Simulation summary

At the DD-PBE0 on HSE06 geometries level, a complex of a C dopant on a N site and a C dopant on a Si site in beta-Si3N4 (P63/m) (charge 0, spin 1/2, on the N site with 3 Si at a mean 1.73 Å, about Cs symmetry) shows a total carbon spin population of 0.74 electrons, a total nitrogen spin population of 0.21 electrons and a total silicon spin population of 0.04 electrons.
At the GGA-PBEsol level, wurtzite ZnO with Ti on 4.17% of the cation sites and compensating vacancies on 4.17% of the cation sites (stress-free, one quasi-random Zn44Ti2O48 cell) (remark: not checked against measurements) shows a static k value perpendicular to the c-axis at fixed strain of 9.81 and an ε_zz (static, z ∥ c) at constant strain of 11.30.
At the r²SCAN level, an O atom (bonded to 3 In; 3.09 Å from the defect) at interstitial H (charge +1; as a hydroxyl; nearest metals Zn at 2.4 Å, In at 2.6 Å, Ga at 2.6 Å, In at 2.7 Å and In at 2.8 Å) in In-Ga-Zn oxide (amorphous, 10:1:1 metal atomic ratio) (remark: such values missed their lab check; a learned potential made the glass) shows a C_Q(¹⁷O) of 3.84 MHz and a quadrupole asymmetry parameter η of 0.41.
According to harmonic transition-state theory on rev-vdW-DF2, the reaction WCp2* + O* → W(Cp)* + cyclo[CH(O)CHCHCHCH]* on W(110) (remark: this method missed its lab check on barriers; the saddle is only one stage's, and another may be higher; DFT didn't follow the whole path) has a 200 °C forward rate constant per site at unit coverages, log10(k/s⁻¹) of -12.5, a 300 °C forward rate constant per site at unit coverages, log10(k/s⁻¹) of -8.1, a 400 °C forward rate constant per site at unit coverages, log10(k/s⁻¹) of -5.0 and a log₁₀(k_−1/s⁻¹), reverse step, per site with θ = 1 for each reacting adsorbate, T = 300 °C of 7.1.